First-principles data

HSE06 predicts that defect complex of an oxygen vacancy and an added nitrogen atom near the a-HfO2/a-SiO2 heterointerface (model 2) (0.3 Å into the a-HfO2 from interface 1) (remark: one site in one model; a metastable level; a nearby site is lower; a lower state of another sort isn't counted; this method missed its lab check) has a defect level (+3/+2) above EV of a-HfO2 of 1.14 eV.
TASK predicts that a-HfO2/a-Al2O3 interface with a nearby oxygen vacancy (z = 5.0 Å into a-Al2O3 (z = 0 at interface 1), bonding neighbors: 3 Al) (remark: one site in one model; a metastable level in HSE06; includes a wider rearrangement of the stack; not converged with the cell's size; an unsure charge correction; the same calculation in HSE06 missed its lab check) has a defect level (+1/0) above EV of a-HfO2 of 2.56 eV.